Computed values

| Compound | Symmetry | Case | Theory | Cell volume per atom [Å³ per atom] |
|---|---|---|---|---|
| SnPbGe3Si3 | Pm, #6 | biaxial ε_∥ = +1.6%, (001) plane | SevenNet-0 (machine-learned potential) | 26.4 |